1. CsCOF₃ (P2₁/c, no. 14), neutral F vacancy (4-fold site), 24 atoms per supercell: GGA-PBEsol net spin magnetisation per cell 1 Bohr magnetons, largest local magnetic moment (spin contribution) 0.201 Bohr magnetons
2. V₂AlF₉ (P3̄m1, no. 164), Ti at the vanadium position, 1/6 substitution: r²SCAN+rVV10 net spin magnetisation per cell 11 Bohr magnetons, largest local magnetic moment (spin contribution) 1.828 Bohr magnetons
3. orthorhombic CuGeO₃ (Pmma, no. 51), Na at the Ge position, 1/6 substitution: LAK (remark: not the ground state) net spin magnetisation per cell 5 Bohr magnetons, largest local magnetic moment (spin contribution) 0.795 Bohr magnetons
4. CsFeI₄ (P1, no. 1): HSE06 hybrid DFT net spin magnetisation per cell 20 Bohr magnetons, largest local magnetic moment (spin contribution) 3.899 Bohr magnetons
5. Sr2CoGe2O7 (P-421m), neutral O vacancy (next to 1 Co and 1 Ge), 48-atom cell: GGA-PBEsol net spin magnetisation per cell 12 Bohr magnetons, largest local magnetic moment (spin contribution) 2.421 Bohr magnetons
6. ZrTi2N2O3 (C2/m), C substituting for N (next to 4 Ti), 1 in 12: r²SCAN+D3(BJ)-ATM net spin magnetisation per cell 1 Bohr magnetons, largest local magnetic moment (spin contribution) 0.489 Bohr magnetons
7. Na₂HSI (P2₁/m, no. 11), P at the S position, 1/8 substitution: DFT-LDA net spin magnetisation per cell 1.006 Bohr magnetons
8. BiAs₂S₄ (P1, no. 1), Te at the As position (site 4 of 4), 1/8 substitution: GGA-PBEsol net spin magnetisation per cell 1 Bohr magnetons, largest local magnetic moment (spin contribution) 0.204 Bohr magnetons
9. Al₈N₇P (Cm, no. 8), neutral Al vacancy (site 2 of 8), 32 atoms per supercell: r2SCAN meta-GGA (remark: doubtful) net spin magnetisation per cell 0.000 Bohr magnetons, largest local magnetic moment (spin contribution) 0.000 Bohr magnetons
10. Ga₃PAs₂ (P3m1, no. 156), neutral P on the Ga site (site 2 of 6), 36 atoms per supercell: B1WC (remark: doubtful) net spin magnetisation per cell 0.000 Bohr magnetons, largest local magnetic moment (spin contribution) 0.000 Bohr magnetons
11. K₃TcC₄N₄O₂ (P1̄, no. 2), neutral K vacancy (6-fold site), 28 atoms per supercell: r2SCAN meta-GGA net spin magnetisation per cell 1 Bohr magnetons, largest local magnetic moment (spin contribution) 0.283 Bohr magnetons
12. Ca₂MnSbO₆ (C2/m, no. 12), Ge at the Sb position, 1/4 substitution: GGA-PBEsol (remark: not the ground state) net spin magnetisation per cell 14.93 Bohr magnetons, largest local magnetic moment (spin contribution) 3.061 Bohr magnetons
13. ZnTe (F-43m), Ti substituting for Zn, 1 in 16: r²SCAN+D3(BJ) net spin magnetisation per cell 2 Bohr magnetons, largest local magnetic moment (spin contribution) 1.617 Bohr magnetons
14. corundum-type In₂O₃, Au at the In position, 25% Au doping: N12 net spin magnetisation per cell 2 Bohr magnetons, largest local magnetic moment (spin contribution) 0.789 Bohr magnetons
15. Ag2ZnSiS4 (Pc), Cu substituting for Zn, 1 in 4: rMS-RPBEl net spin magnetisation per cell 0.996 Bohr magnetons, largest local magnetic moment (spin contribution) 0.284 Bohr magnetons
16. ZnGeO3 (Pnma), Si substituting for Zn, 1 in 8: r²SCAN+D3(BJ) (remark: doubtful: the moment doesn't fit the electron count, so bands are partly filled on this k-mesh) net spin magnetisation per cell 0.667 Bohr magnetons, largest local magnetic moment (spin contribution) 0.190 Bohr magnetons
17. Rb3MnH5 (I4/mcm), neutral Mn vacancy, 36-atom cell: HSE06 hybrid DFT (remark: not the ground state) net spin magnetisation per cell 13 Bohr magnetons, largest local magnetic moment (spin contribution) 3.826 Bohr magnetons
18. Mg3Cd3S2Se4 (Cm), neutral Mg vacancy (site 2 of 3), 36-atom cell: GGA-PBEsol (remark: doubtful: the moment doesn't fit the electron count, so bands are partly filled on this k-mesh) net spin magnetisation per cell 1.307 Bohr magnetons, largest local magnetic moment (spin contribution) 0.212 Bohr magnetons
19. Rh2O3(II)-type Fe₂O₃ (Pbcn, no. 60), Cl at the O position (site 1 of 2), 1/24 substitution: r2SCAN meta-GGA (remark: doubtful: the run may have ended in a false, metastable or unconverged electronic or spin state) net spin magnetisation per cell 63 Bohr magnetons
20. pyrochlore Mn₂Sb₂O₇, N at the O position (4-fold site), 1/28 substitution: r²SCAN+rVV10 (remark: not the ground state) net spin magnetisation per cell 38.97 Bohr magnetons, largest local magnetic moment (spin contribution) 4.470 Bohr magnetons
21. CaPS3, neutral S-on-P antisite in a sheet, 40-atom cell: r²SCAN+D3(BJ)-ATM net spin magnetisation per cell 1 Bohr magnetons, largest local magnetic moment (spin contribution) 0.159 Bohr magnetons
22. SrPdF5 (C2/c), Ir substituting for Pd, 1 in 4: r²SCAN+D3(BJ)-ATM net spin magnetisation per cell 1 Bohr magnetons, largest local magnetic moment (spin contribution) 0.383 Bohr magnetons
23. Zr₂N₂Se (P6₃/mmc, no. 194), Si at the N position, 1/16 substitution: BLYP (remark: doubtful) net spin magnetisation per cell 0.462 Bohr magnetons, largest local magnetic moment (spin contribution) 0.092 Bohr magnetons
24. KSbP₂O₈ (R3̄, no. 148), N at the O position (4-fold site), 1/32 substitution: TASK net spin magnetisation per cell 1 Bohr magnetons, largest local magnetic moment (spin contribution) 0.614 Bohr magnetons
25. Al₃B₅N₅P₃ (Cm, no. 8), neutral B interstitial, 32 atoms per supercell: r²SCAN+D3(BJ) (remark: doubtful) net spin magnetisation per cell 0.949 Bohr magnetons
26. K₂SCl₆ (Fm3̄m, no. 225), Se at the Cl position, 1/24 substitution: SCAN+rVV10 net spin magnetisation per cell 1 Bohr magnetons, largest local magnetic moment (spin contribution) 0.477 Bohr magnetons
27. TiMnO₄ (P2₁/c, no. 14), P at the O position (next to 1 Mn and 2 Ti), 1/24 substitution: r2SCAN meta-GGA net spin magnetisation per cell 1 Bohr magnetons, largest local magnetic moment (spin contribution) 3.367 Bohr magnetons
28. rock-salt BaO (Fm-3m), Si substituting for O, 3.7% Si: DD-r²SCANH net spin magnetisation per cell 2 Bohr magnetons, largest local magnetic moment (spin contribution) 0.478 Bohr magnetons
29. γ-Y₂Si₂O₇, Sb at the Si position, 1/8 substitution: r2SCAN meta-GGA net spin magnetisation per cell 1 Bohr magnetons, largest local magnetic moment (spin contribution) 0.245 Bohr magnetons
30. wolframite-type ZnMoO₄, Se at the Zn position, 1/4 substitution: r2SCAN meta-GGA net spin magnetisation per cell 2 Bohr magnetons
31. SnAt₂, Al at the Sn position in a sheet, 1/12 substitution: SOGGA net spin magnetisation per cell 1 Bohr magnetons, largest local magnetic moment (spin contribution) 0.204 Bohr magnetons
32. MnZn₃Te₄ (P4̄2m, no. 111), Sb at the Te position, 1/16 substitution: DFT-LDA (remark: doubtful: the moment doesn't fit the electron count, so bands are partly filled on this k-mesh) net spin magnetisation per cell 0.640 Bohr magnetons, largest local magnetic moment (spin contribution) 4.533 Bohr magnetons